Computed values

Calculations on BaCoCuP2 (space group I-4m2) with PBEsol+DMFT yield a theoretical band gap of 0.00 eV.
With HISS+SOC, we obtain for Au2ZnGeTe4 (space group I-4, tetragonal) a theoretical smallest direct gap of 0.202 eV.
Calculations on Mg2ZnCdSe4 (space group Cm) (+1% biaxial strain in the (010) plane) with DFT-r2SCAN yield a distance from Se to its farthest first-shell neighbor of 2.667 Å and a (010) out-of-plane strain of -0.855 %.
With DFT-HSE06, we obtain for LuNi2Si2 (space group I4/mmm, tetragonal) a frequency of the lowest Γ-point optical mode (negative values denote imaginary frequencies) of 139.3 cm⁻¹.